{"formula": "cubic Cr₃Ir", "sg": "Pm-3n, cubic", "xc": "optB88-vdW", "ΔH_f [eV/atom]": -0.06}